First-principles data

Crystal, Functional, Remark, Result
a-Ta11.6La11.3Hf10.3O66.7, r2SCAN+rVV10, a learned potential made the glass; this method failed its lab check; its conductivities tend to be low, thermal conductivity at 300 K from Allen-Feldman theory 0.701 W/m-K; thermal diffusivity (300 K) 0.309 mm²/s
a-Hf23.9Y11.3O64.8, r2SCAN+rVV10, a learned potential made the glass, volumetric mass density 8.214 g/cc; elastic modulus (E) 144.478 GPa; avg. CN of cations 6.538; mean bond distance 2.180 Å; formation energy per atom (E_form) -3.790 eV per atom
a-(Zr0.9Ge0.05Hf0.05)O2, r2SCAN+rVV10, a learned potential made the glass; this method failed its lab check; its conductivities tend to be low, vibrational thermal conductivity at 100 K in the Allen–Feldman model 0.507 W/m-K; vibrational thermal conductivity at 150 K in the Allen–Feldman model 0.726 W/m-K; vibrational thermal conductivity at 200 K in the Allen–Feldman model 0.880 W/m-K; vibrational thermal conductivity at 250 K in the Allen–Feldman model 0.987 W/m-K; vibrational thermal conductivity at 400 K in the Allen–Feldman model 1.15 W/m-K; vibrational thermal conductivity at 500 K in the Allen–Feldman model 1.20 W/m-K
amorphous Ta59Al25Hf16 oxide, r2SCAN+rVV10, a learned potential made the glass, volumetric mass density 7.023 g/cc; elastic modulus (E) 111.535 GPa; avg. CN of cations 5.495; mean bond distance 1.962 Å; formation energy per atom (E_form) -3.166 eV per atom